First-principles data

Crystal, Space group, Case, Method, Remark, Result
Al4AuNiSr2, "Pm, monoclinic", -, HSE06 hybrid DFT, -, mean density of states in a window of roughly ±0.4 eV centred on EF 0.364 states/eV per atom
AsO6SbU, "Cm, monoclinic", "nanosheet, number of layers: 2", HSE06+D3(BJ), -, theoretical electronic band gap 2.7 eV
Ga2LaNi4Y, "P-6m2, hexagonal", "neutral Ga(i), 32-atom host supercell, chemical potentials taken from the elemental phases", DFT-LDA, doubtful: it includes the strain energy of another functional's geometry, defect formation enthalpy ΔHf -0.1 eV
Al3Hf3Ni2Pd(10-10), "P-62m, hexagonal", t_film = 6.0 Å, r²SCAN+rVV10, -, WF 4.1 eV
WMo2Se6, -, "neutral Mo-on-Se antisite (next to 2 Mo and 1 W) in a sheet, 27-atom cell", LAK, -, net μ_spin per cell 2 μB; maximum local spin moment 1.929 μB
GeNi5Pt3Si3, "Pm, monoclinic", -, r2SCAN meta-GGA, -, unit cell dimension a 6.084 Å; unit-cell edge length b 3.561 Å; c 7.028 Å
As4Ga3In3P2, "P3m1, trigonal", "neutral V(Ga) (site 2 of 3), cell size N_atoms = 48", HSE06 hybrid DFT, doubtful, theoretical largest eigenvalue gap in the neighborhood of the Fermi level 0.406 eV; net μ_spin per cell 0.500 μB; maximum local spin moment 0.060 μB
Ga2Mg3Pd3, "Cmcm, orthorhombic", -, MACE-MPA-0 (machine-learned potential), -, minimum optical phonon frequency ω_min at the Γ point (imaginary modes negative) 13.13 1/cm
BaAu2O2, Fddd, "Sr substituting for Ba, 1 in 6", DFT (PBEsol), -, substitutional energy 0.2 eV
Cl6Li2Os, "R-3, rhombohedral", "Zn(Li), 1-in-8 replacement", OFR2, -, mean density of states in a window of roughly ±0.4 eV centred on EF 0.530 states/eV per atom; spin polarization near the Fermi level -47.80 %; net μ_spin per cell 5.292 μB; maximum local spin moment 1.274 μB
Pd6TaV, "P4/mmm, tetragonal", "Zr(Ta), 1-in-4 replacement", r2SCAN meta-GGA, -, mean density of states in a window of roughly ±0.4 eV centred on EF 0.368 states/eV per atom; net μ_spin per cell 8.116 μB; maximum local spin moment 2.155 μB
Nb2MoGe6, C222, "(001) surface, 6.7 Å film", r2SCAN meta-GGA, -, WF 4.1 eV
Ba4O12Ta3Zr, "R-3m, rhombohedral", -, DFT (PBEsol), -, ΔEf -3.0 eV per atom
Ba3Sr3SnPb2Ge3, C2, -, AM05, doubtful: it includes the strain energy of another functional's geometry, enthalpy of mixing ΔH_mix from the Amm2 end members BaSrSnGe and BaSrPbGe 0.192 meV atom⁻¹
calcium scandate, "Cmcm, orthorhombic", "Na(Ca), 1-in-6 replacement", r2SCAN meta-GGA, -, unit cell dimension a 3.113 Å; unit-cell edge length b 10.32 Å; c 10.31 Å; average nearest-neighbor distance at the 6-coordinate dopant site 2.453 Å; relative variation of the volume per atom -0.070 %
AsLa2Sb, "C2/m, monoclinic", -, DFT (PBEsol), -, unit cell dimension a 6.289 Å; unit-cell edge length b 6.283 Å; c 6.297 Å; ρ_calc 6.335 g/cm³; mean NN distance 3.141 Å; average distance d_avg from Sb to the 6 nearest atoms 3.145 Å